[rVV10] GaGeSbTe4, 2D sheet, two layers, turned 180°, Te over Ga (remark: doubtful): WF = 5.0 eV
[LDA] VS2, sheet, two layers, parallel, S over a deeper S: WF = 5.8 eV
[PBE+D3(BJ)] SSeTa, 2D sheet, two layers, parallel, Se over a hollow (remark: doubtful): WF = 5.7 eV
[r2SCAN+D3(BJ)] Ge2P2Te, sheet, two layers, parallel, P over P: WF = 5.2 eV
[PBE+D3(BJ)] NbSSe, 2D sheet, two layers, turned 180°, Se over S (remark: doubtful): WF = 5.9 eV
[r2SCAN+rVV10] C, 2D sheet (remark: doubtful): WF = 4.3 eV
[r2SCAN+D3(BJ)] IrO2, 2D sheet, two layers, turned 180°, O over a deeper O: WF = 6.6 eV
[PBE+D3(BJ)] Al2S4Zn, 2D sheet, two layers, parallel, S over a deeper S (remark: doubtful): WF = 3.2 eV